Computed values

amorphous HfO<sub>2</sub> with 6.7 OH/nm², MoO2Cl2 adsorbed on a full inhibitor layer of 3-hexyne (bound by hexyne + H* → C6H11*; 2.5 per nm²), less one molecule per cell,, A = 1.19 nm² per cell by transition-state theory on optB88-vdW//r²SCAN+rVV10 (remark: not checked against measurements; one patch of a glass that a learned potential made; with estimated vibrations) => Arrhenius activation energy E<sub>a</sub>,des for desorption of the intact molecule, T = 400 °C 0.99 eV, log10(k<sub>des</sub>/s⁻¹) for molecular desorption at 250 °C 8.4, log10(k<sub>des</sub>/s⁻¹) for molecular desorption at 400 °C 10.5, log10(k<sub>des</sub>/s⁻¹) for molecular desorption at 550 °C 11.9
amorphous SiO<sub>2</sub> with 4.1 OH/nm², trimethylgallium adsorbed on a full inhibitor layer of (dimethylamino)trimethylsilane (bound by SiMe3(NMe2) + H* → SiC3H9* + C2H7N; 2.8 per nm²), A = 1.45 nm² per cell by transition-state theory on optB88-vdW//r²SCAN+rVV10 (remark: not checked against measurements; one patch of a glass that a learned potential made; the slab has a lower form; with estimated vibrations) => Arrhenius activation energy E<sub>a</sub>,des for desorption of the intact molecule, T = 250 °C 0.57 eV, log10(k<sub>des</sub>/s⁻¹) for molecular desorption at 150 °C 9.3, log10(k<sub>des</sub>/s⁻¹) for molecular desorption at 250 °C 10.6, log10(k<sub>des</sub>/s⁻¹) for molecular desorption at 350 °C 11.5
clean TiN(100) surface, Mo(CO)6 adsorbed on a full inhibitor layer of 1,2,4-triazole (bound by triazole → C2H2N3* + ½ H2; 5.6 per nm²), A = 1.78 nm² per cell by transition-state theory on optB88-vdW//r²SCAN+rVV10 (remark: not checked against measurements; with estimated vibrations) => Arrhenius activation energy E<sub>a</sub>,des for desorption of the intact molecule, T = 250 °C 0.63 eV, log10(k<sub>des</sub>/s⁻¹) for molecular desorption at 150 °C 8.9, log10(k<sub>des</sub>/s⁻¹) for molecular desorption at 250 °C 10.4, log10(k<sub>des</sub>/s⁻¹) for molecular desorption at 350 °C 11.3
bare tungsten(110), reaction [C8H20NSi]* + HfCl4 → Cl* + [C8H20NSi]HfCl3* at a full inhibitor layer of butyl(dimethylamino)dimethylsilane (bound by SiMe2(nBu)(NMe2) → SiC8H20N* + ½ H2; 2.0 per nm²), 1.48 nm² periodic slab, gas held at 10 Pa by transition-state theory on optB88-vdW//r²SCAN+rVV10 (remark: not checked against measurements; from a constrained structure, not a true saddle; with estimated vibrations) => log k (base 10, k in s⁻¹) for the surface reaction from the adsorbed state at 250 °C -0.8
0.25 ML O(hcp)/Ru(0001) in the (2×2) phase, bis(ethylcyclopentadienyl)ruthenium adsorbed on a full inhibitor layer of aniline (bound by aniline → C6H6N* + ½ H2; 4.0 per nm²), A = 1.76 nm² per cell by transition-state theory on r²SCAN+rVV10 (remark: not checked against measurements; with estimated vibrations) => Arrhenius activation energy E<sub>a</sub>,des for desorption of the intact molecule, T = 250 °C 0.60 eV, log₁₀ of the Arrhenius prefactor for desorption of the intact molecule, in s⁻¹, at 250 °C 18.2, log10(k<sub>des</sub>/s⁻¹) for molecular desorption at 150 °C 11.1, log10(k<sub>des</sub>/s⁻¹) for molecular desorption at 250 °C 12.5